When CaZn2Al2 in I4/mmm, No. 139 ((001) surface orientation, [100] transport direction, no grain boundaries, purely diffuse surface scattering) is calculated with r2SCAN + a Boltzmann size-effect model (remark: not checked against measurements; its bulk resistivity comes from a calculation that missed its lab check), the resistivity at 295 K for a film thickness of 5 nm is 14.4 uOhm cm, the resistivity at 295 K for a film thickness of 10 nm is 11.2 uOhm cm and the resistivity at 295 K for a film thickness of 20 nm is 9.44 uOhm cm.
When LiRhGa2 in Fm-3m ((110) top surface, current along [1-10], single crystal with fully diffuse surfaces) is calculated with r2SCAN + a Boltzmann size-effect model (remark: not checked against measurements; its bulk resistivity comes from a calculation that missed its lab check), the resistivity at 295 K for a film thickness of 5 nm is 22.2 uOhm cm, the resistivity at 295 K for a film thickness of 10 nm is 19.4 uOhm cm and the resistivity at 295 K for a film thickness of 20 nm is 17.9 uOhm cm.
When Pt2Al3 in P-3m1, No. 164 (single-crystalline, specularity parameter p = 0, average over crystal orientations) is calculated with RPBE + a Boltzmann size-effect model (remark: not checked against measurements; its bulk resistivity comes from a calculation that missed its lab check), the resistivity at 295 K for a film thickness of 5 nm is 24.1 uOhm cm, the resistivity at 295 K for a film thickness of 10 nm is 16.4 uOhm cm, the resistivity at 295 K for a film thickness of 20 nm is 12.1 uOhm cm and the resistivity at 295 K for a film thickness of 50 nm is 9.19 uOhm cm.
When NbRh in Pmma, No. 51 ((101) surface orientation, [010] transport direction, no grain boundaries, purely diffuse surface scattering) is calculated with PBEsol + a Boltzmann size-effect model (remark: not checked against measurements; its bulk resistivity comes from a calculation that missed its lab check; the lattice has imaginary phonons at 295 K in one or more functionals), the resistivity at 295 K for a film thickness of 5 nm is 37.1 uOhm cm, the resistivity at 295 K for a film thickness of 10 nm is 34.2 uOhm cm and the resistivity at 295 K for a film thickness of 20 nm is 32.7 uOhm cm.
When ZrNi2Al5 in I4/mmm, No. 139 ((110) surface orientation, [1-10] transport direction, no grain boundaries, purely diffuse surface scattering) is calculated with r2SCAN + a Boltzmann size-effect model (remark: not checked against measurements; its bulk resistivity comes from a calculation that missed its lab check), the resistivity at 295 K for a film thickness of 5 nm is 26.6 uOhm cm, the resistivity at 295 K for a film thickness of 10 nm is 19.1 uOhm cm and the resistivity at 295 K for a film thickness of 20 nm is 14.9 uOhm cm.
When Ta3B2 in P4/mbm, No. 127 ((101) surface orientation, [010] transport direction, no grain boundaries, purely diffuse surface scattering) is calculated with r2SCAN + a Boltzmann size-effect model (remark: not checked against measurements; its bulk resistivity comes from a calculation that missed its lab check), the resistivity at 295 K for a film thickness of 5 nm is 34.4 uOhm cm, the resistivity at 295 K for a film thickness of 10 nm is 23.3 uOhm cm and the resistivity at 295 K for a film thickness of 20 nm is 17.1 uOhm cm.
When B2 IrAl in Pm-3m ((001) top surface, current along [100], single crystal with fully diffuse surfaces) is calculated with r2SCAN + a Boltzmann size-effect model (remark: not checked against measurements; its bulk resistivity comes from a calculation that missed its lab check), the resistivity at 295 K for a film thickness of 5 nm is 37.3 uOhm cm, the resistivity at 295 K for a film thickness of 10 nm is 21.4 uOhm cm and the resistivity at 295 K for a film thickness of 20 nm is 12.8 uOhm cm.
When fcc Rh (monocrystalline with (111) top facet, current flow in the plane of that facet and normal to [10-1], zero surface specularity) is calculated with r2SCAN + a Boltzmann size-effect model, the resistivity at 295 K for a film thickness of 5 nm is 6.87 uOhm cm, the resistivity at 295 K for a film thickness of 10 nm is 5.73 uOhm cm and the resistivity at 295 K for a film thickness of 20 nm is 5.11 uOhm cm.